{"compound": "monoclinic HfO2", "space_group": "P2_1/c, no. 14", "system": "nearest-neighbor H_i–N_O pair, 3-coordinate O site, mean O–Hf bond length 2.08 Å, spin-only moments 0 μB (charge +2) and 1 μB (charge +1)", "method": "DFT (r2SCAN)", "remark": "one charge is never the lowest (negative U); one vibration describes it poorly; such values missed their lab check", "effective phonon energy ħΩ in charge state +2, along the +2/+1 configuration coordinate [meV]": 72, "effective phonon energy ħΩ in charge state +1, along the +2/+1 configuration coordinate [meV]": 32}